[HSE06] glassy La18.18Si18.18O63.64, aluminum on the lanthanum site (remark: this method failed its lab check; a learned potential made the glass): standard deviation over sites of the +1/0 transition level above the valence band edge = 0.15 eV